Crystal; System; Functional; Remark; Result
Pt(111) (clean surface); "reaction C5H7O2* + H2 → Hacac + H* at a full inhibitor layer of acetylacetone (enol) (bound by Hacac → C5H7O2* + ½ H2; 2.4 per nm²), 1.67 nm² surface unit cell, gas-phase pressure of 10 Pa"; transition-state theory on rev-vdW-DF2//r2SCAN+rVV10; "r2SCAN+rVV10 missed its lab check on layers' densities and losses; the loss may only thin the layer; the saddle may be that of another motion"; "base-10 logarithm of the per-site net rate in s⁻¹ at 150 °C, assuming no competing reactions -1.0; base-10 logarithm of the per-site net rate in s⁻¹ at 250 °C, assuming no competing reactions -0.1; base-10 logarithm of the per-site net rate in s⁻¹ at 350 °C, assuming no competing reactions 0.5; base-10 logarithm of the per-site net rate in s⁻¹ at 450 °C, assuming no competing reactions 0.9"
amorphous Al2O3 surface bearing 7.2 OH groups per nm²; "reaction O-[C6H12BO2]* + MoO2Cl2 → O-MoO2Cl* + [C6H12BO2]Cl at a full inhibitor layer of pinacolborane (bound by HBpin + H* → BC6H12O2* + H2; 2.7 per nm²), 1.11 nm² surface unit cell, gas-phase pressure of 10 Pa"; transition-state theory on r2SCAN+rVV10; "not checked against measurements; an unconfirmed saddle; one patch of a glass that a learned potential made; the slab has a lower form; with estimated vibrations"; "base-10 logarithm of the per-site net rate in s⁻¹ at 250 °C, assuming no competing reactions -4.0; base-10 logarithm of the per-site net rate in s⁻¹ at 400 °C, assuming no competing reactions -3.3; base-10 logarithm of the per-site net rate in s⁻¹ at 550 °C, assuming no competing reactions -2.9"
amorphous HfO2 surface bearing 6.7 OH groups per nm²; "reaction O-H* + HfCp(NMe2)3 → O-Hf(C5H5)(NMe2)2* + HNMe2 (HfCp(NMe2)3 = (cyclopentadienyl)tris(dimethylamido)hafnium) at a full inhibitor layer of 1-octanethiol (bound by OctSH + OH* → C8H17S* + H2O; 4.2 per nm²), less one molecule per cell,, 1.19 nm² surface unit cell, gas-phase pressure of 10 Pa"; transition-state theory on optB88-vdW//r2SCAN+rVV10; "not checked against measurements; a spectator ligand has slipped on or left its metal; a surface atom is drawn up, over an unknown barrier; from a constrained structure, not a true saddle; one patch of a glass that a learned potential made; the separated products may be too high; the top may be a constrained point on the way into the layer; with estimated vibrations"; "base-10 logarithm of the per-site net rate in s⁻¹ at 150 °C, assuming no competing reactions -19.2; base-10 logarithm of the per-site net rate in s⁻¹ at 250 °C, assuming no competing reactions -16.9; base-10 logarithm of the per-site net rate in s⁻¹ at 350 °C, assuming no competing reactions -15.4"
amorphous Si3N4 with 4.3 F and 4.3 NH per nm²; reaction N-H* + Ru(EtCp)2 → N-Ru(EtCp)* + EtCpH (Ru(EtCp)2 = bis(ethylcyclopentadienyl)ruthenium), 1.16 nm² cell, gas at 10 Pa; transition-state theory on optB88-vdW//r2SCAN+rVV10; "r2SCAN+rVV10 missed its lab check on sticking probabilities; crowded by its periodic images; its edge-sharing tetrahedra may be unusually reactive; one patch of a glass that a learned potential made; the product can fall back, so it assumes a further step that takes 1 s; the slab has a lower form"; "base-10 logarithm of the per-site net rate in s⁻¹ at 150 °C, assuming no competing reactions -19.1; base-10 logarithm of the per-site net rate in s⁻¹ at 250 °C, assuming no competing reactions -14.8; base-10 logarithm of the per-site net rate in s⁻¹ at 350 °C, assuming no competing reactions -11.8; base-10 logarithm of the per-site net rate in s⁻¹ at 450 °C, assuming no competing reactions -9.9"
W(110) (clean surface); "reaction [C8H18O3P]* + MoCl5 → Cl* + [C8H18O3P]MoCl4* at a full inhibitor layer of octylphosphonic acid (bound by OctPO3H2 → PC8H18O3* + ½ H2; 5.4 per nm²), less one molecule per cell,, 1.48 nm² surface unit cell, gas-phase pressure of 10 Pa"; transition-state theory on rev-vdW-DF2//r2SCAN+rVV10; "not checked against measurements; from a constrained structure, not a true saddle; the adsorbed precursor is ionized, so this holds only at about one per cell; the product can fall back, so it assumes a further step that takes 1 s; the reference layer relaxed to a lower form; with estimated vibrations"; "base-10 logarithm of the per-site net rate in s⁻¹ at 250 °C, assuming no competing reactions 0.4; base-10 logarithm of the per-site net rate in s⁻¹ at 400 °C, assuming no competing reactions -2.8; base-10 logarithm of the per-site net rate in s⁻¹ at 550 °C, assuming no competing reactions -4.8"
bare TiN(100); "reaction [C7H5O2]* + Ru(tmm)(CO)3 → [C7H5O2]Ru(tmm)(CO)2* + CO (Ru(tmm)(CO)3 = tricarbonyl(trimethylenemethane)ruthenium) at a full inhibitor layer of benzoic acid (bound by PhCOOH → C7H5O2* + ½ H2; 5.6 per nm²), 1.78 nm² cell, gas at 10 Pa"; transition-state theory on optB88-vdW//r2SCAN+rVV10; "not checked against measurements; a structure isn't fully relaxed; from a constrained structure, not a true saddle; its electronic state is in doubt; other bonds change too; the final products' energy is unknown; with estimated vibrations"; "base-10 logarithm of the per-site net rate in s⁻¹ at 150 °C, assuming no competing reactions -187.4; base-10 logarithm of the per-site net rate in s⁻¹ at 250 °C, assuming no competing reactions -152.1; base-10 logarithm of the per-site net rate in s⁻¹ at 350 °C, assuming no competing reactions -128.0"
Mo(110) (clean surface); "reaction ZnEt2 → ZnEt* + Et* (ZnEt2 = diethylzinc) at a full inhibitor layer of butanethiol (bound by BuSH → C4H9S* + ½ H2; 5.9 per nm²), less one molecule per cell,, 1.54 nm² surface unit cell, gas-phase pressure of 10 Pa"; transition-state theory on rev-vdW-DF2//r2SCAN+rVV10; "not checked against measurements; from a constrained structure, not a true saddle; the product can fall back, so it assumes a further step that takes 1 s; the top may be a constrained point on the way into the layer; with estimated vibrations"; "base-10 logarithm of the per-site net rate in s⁻¹ at 150 °C, assuming no competing reactions -2.4; base-10 logarithm of the per-site net rate in s⁻¹ at 250 °C, assuming no competing reactions -2.3; base-10 logarithm of the per-site net rate in s⁻¹ at 350 °C, assuming no competing reactions -3.8"
hydroxylated SiO2(101) in the α-cristobalite phase with 4.9 single (Q³) silanol sites per nm²; reaction O-H* + HfCp(NMe2)3 → O-Hf(C5H5)(NMe2)2* + HNMe2 (HfCp(NMe2)3 = (cyclopentadienyl)tris(dimethylamido)hafnium), 1.63 nm² surface unit cell, gas-phase pressure of 10 Pa; transition-state theory on ωB97M-V//r2SCAN+rVV10; "r2SCAN+rVV10 missed its lab check on sticking probabilities; a lower path may exist"; "base-10 logarithm of the per-site net rate in s⁻¹ at 150 °C, assuming no competing reactions 4.1; base-10 logarithm of the per-site net rate in s⁻¹ at 250 °C, assuming no competing reactions 4.1; base-10 logarithm of the per-site net rate in s⁻¹ at 350 °C, assuming no competing reactions 3.9; base-10 logarithm of the per-site net rate in s⁻¹ at 450 °C, assuming no competing reactions 3.5"
Ru(0001) (clean surface); "reaction Hf(NMe2)4 → Hf(NMe2)3* + NMe2* (Hf(NMe2)4 = tetrakis(dimethylamido)hafnium) at a full inhibitor layer of butylsilane (bound by SiH3(nBu) → SiC4H10* + H2; 6.3 per nm²), 1.57 nm² surface unit cell, gas-phase pressure of 10 Pa"; transition-state theory on rev-vdW-DF2//r2SCAN+rVV10; "not checked against measurements; a surface atom is drawn up, over an unknown barrier; from a constrained structure, not a true saddle; its electronic state is in doubt; the final products' energy is unknown; the inhibitors move aside, over an unknown barrier; the reference layer relaxed to a lower form; with estimated vibrations"; "base-10 logarithm of the per-site net rate in s⁻¹ at 150 °C, assuming no competing reactions -83.6; base-10 logarithm of the per-site net rate in s⁻¹ at 250 °C, assuming no competing reactions -68.9; base-10 logarithm of the per-site net rate in s⁻¹ at 350 °C, assuming no competing reactions -58.9"
Si(100)-(2×1):H with one H per dimer atom; reaction MoO2Cl2 → MoOCl2* + O*, 1.18 nm² surface unit cell, gas-phase pressure of 10 Pa; transition-state theory on rev-vdW-DF2//r2SCAN+rVV10; "this method missed its lab check on sticking probabilities; a lower, reacted state exists; a spin crossing wasn't calculated; a structure isn't fully relaxed; the path was followed in a higher electronic state; the product can fall back, so it assumes a further step that takes 1 s; with estimated vibrations"; "base-10 logarithm of the per-site net rate in s⁻¹ at 150 °C, assuming no competing reactions -9.3; base-10 logarithm of the per-site net rate in s⁻¹ at 250 °C, assuming no competing reactions -7.8; base-10 logarithm of the per-site net rate in s⁻¹ at 350 °C, assuming no competing reactions -8.2; base-10 logarithm of the per-site net rate in s⁻¹ at 450 °C, assuming no competing reactions -8.8"
wurtzite CoO(0001) with 5.7 bridging OH per nm² (a model of cobalt's native oxide); "reaction MoO2Cl2 → MoO2Cl* + Cl* at a full inhibitor layer of butanethiol (bound by BuSH + OH* → C4H9S* + H2O; 5.7 per nm²), less one molecule per cell,, 1.40 nm² cell, gas at 10 Pa"; transition-state theory on HSE06-D3(BJ)//r2SCAN+rVV10; "not checked against measurements; a product has no bond to the surface, and might desorb; a surface atom is drawn up, over an unknown barrier; from a constrained structure, not a true saddle; the product can fall back, so it assumes a further step that takes 1 s; the top may be a constrained point on the way into the layer; with estimated vibrations"; "base-10 logarithm of the per-site net rate in s⁻¹ at 250 °C, assuming no competing reactions -3.4; base-10 logarithm of the per-site net rate in s⁻¹ at 400 °C, assuming no competing reactions -5.1; base-10 logarithm of the per-site net rate in s⁻¹ at 550 °C, assuming no competing reactions -6.5"
hydroxylated wz-ZnO(0001) slab with a bridging OH surface density of 5.6 nm⁻²; "reaction O-H* + Ru(EtCp)2 → O-Ru(EtCp)* + EtCpH (Ru(EtCp)2 = bis(ethylcyclopentadienyl)ruthenium) at a full inhibitor layer of (dimethylamino)trimethylsilane (bound by SiMe3(NMe2) + H* → SiC3H9* + C2H7N; 2.8 per nm²), 1.44 nm² surface unit cell, gas-phase pressure of 10 Pa"; transition-state theory on HSE06-D3(BJ)//r2SCAN+rVV10; "not checked against measurements; from a constrained structure, not a true saddle; the final products' energy is unknown; the polar slab has an unscreened field; with estimated vibrations"; "base-10 logarithm of the per-site net rate in s⁻¹ at 150 °C, assuming no competing reactions -55.4; base-10 logarithm of the per-site net rate in s⁻¹ at 250 °C, assuming no competing reactions -45.1; base-10 logarithm of the per-site net rate in s⁻¹ at 350 °C, assuming no competing reactions -38.1"
Si0.5Ge0.5(100)-2×1 surface with one chlorine atom bonded to each end of every dimer; reaction GeCl4 → GeCl3* + Cl* (opening one of the surface's Si-Ge bonds), 1.22 nm² surface unit cell, gas-phase pressure of 10 Pa; transition-state theory on r2SCAN+rVV10; "this method missed its lab check on sticking probabilities; a lower path may exist; one random arrangement of the alloy; the product can fall back, so it assumes a further step that takes 1 s"; "base-10 logarithm of the per-site net rate in s⁻¹ at 150 °C, assuming no competing reactions -31.0; base-10 logarithm of the per-site net rate in s⁻¹ at 250 °C, assuming no competing reactions -25.0; base-10 logarithm of the per-site net rate in s⁻¹ at 350 °C, assuming no competing reactions -20.9; base-10 logarithm of the per-site net rate in s⁻¹ at 450 °C, assuming no competing reactions -18.7"
disordered RuO2 on Ru(0001) with an OH density of 3.8 nm⁻² (ruthenium native-oxide model); "reaction O-H* + Ru(EtCp)2 → O-Ru(EtCp)* + EtCpH (Ru(EtCp)2 = bis(ethylcyclopentadienyl)ruthenium) at a full inhibitor layer of butylphosphonic acid (bound by BuPO3H2 + OH* → PC4H10O3* + H2O; 3.8 per nm²), less one molecule per cell,, 1.57 nm² surface unit cell, gas-phase pressure of 10 Pa"; transition-state theory on r2SCAN+rVV10; "not checked against measurements; from a constrained structure, not a true saddle; its electronic state is in doubt; one patch of a glass that a learned potential made; the final products' energy is unknown; the reference layer relaxed to a lower form; with estimated vibrations"; "base-10 logarithm of the per-site net rate in s⁻¹ at 150 °C, assuming no competing reactions -56.6; base-10 logarithm of the per-site net rate in s⁻¹ at 250 °C, assuming no competing reactions -46.1; base-10 logarithm of the per-site net rate in s⁻¹ at 350 °C, assuming no competing reactions -39.0"
bare Cu(111); "reaction CoCp(CO)2 → Co(CO)2* + C5H5* (CoCp(CO)2 = dicarbonyl(cyclopentadienyl)cobalt) at a full inhibitor layer of aniline (bound by aniline → C6H6N* + ½ H2; 5.4 per nm²), less one molecule per cell,, 1.48 nm² cell, gas at 10 Pa"; transition-state theory on rev-vdW-DF2//r2SCAN+rVV10; "not checked against measurements; a product has no bond to the surface, and might desorb; from a constrained structure, not a true saddle; the inhibitors move aside, over an unknown barrier; the product can fall back, so it assumes a further step that takes 1 s; with estimated vibrations"; "base-10 logarithm of the per-site net rate in s⁻¹ at 150 °C, assuming no competing reactions -37.4; base-10 logarithm of the per-site net rate in s⁻¹ at 250 °C, assuming no competing reactions -31.9; base-10 logarithm of the per-site net rate in s⁻¹ at 350 °C, assuming no competing reactions -28.9"
Rh(111) (clean surface); "reaction [C4H9S]* + Hf(NMe2)4 → NMe2* + [C4H9S]Hf(NMe2)3 (Hf(NMe2)4 = tetrakis(dimethylamido)hafnium) at a full inhibitor layer of butanethiol (bound by BuSH → C4H9S* + ½ H2; 7.0 per nm²), 0.99 nm² surface unit cell, gas-phase pressure of 10 Pa"; transition-state theory on r2SCAN+rVV10; "not checked against measurements; a surface atom is drawn up, over an unknown barrier; an inhibitor lifts off the surface, over an unknown barrier; from a constrained structure, not a true saddle; r2SCAN+rVV10's magnetism here may be an artefact; the final products' energy is unknown; with estimated vibrations"; "base-10 logarithm of the per-site net rate in s⁻¹ at 150 °C, assuming no competing reactions -45.5; base-10 logarithm of the per-site net rate in s⁻¹ at 250 °C, assuming no competing reactions -38.1; base-10 logarithm of the per-site net rate in s⁻¹ at 350 °C, assuming no competing reactions -33.1"